DFT results

According to PBEsol, polar orthorhombic (Pca21) Hf0.5Zr0.5O2 with Ca on 3.12% of the cation sites and compensating vacancies on 1.56% of the O sites (clamped to the polar phase's (001) plane at 0% biaxial strain, in its own lowest orientation, one quasi-random Zr16Hf15CaO63 cell) (remark: not checked against measurements) has a shortest edge of the pseudocubic cell of 5.039 Å, a middle edge of the pseudocubic cell of 5.076 Å and a longest edge of the pseudocubic cell of 5.245 Å.